At the r²SCAN+rVV10 level, rhombohedral KCeSeS (#160) shows a band centre from the valence band top (filled shells, Se 4p) of -2.72 eV, an electrons per atom (filled shells, S 3p) of 4.8 and a band centre from the valence band top (filled shells, S 3p) of -3.01 eV.
According to r²SCAN+U, trigonal LuFePoO₆ (#163) has an electron effective mass of 0.70 electron masses.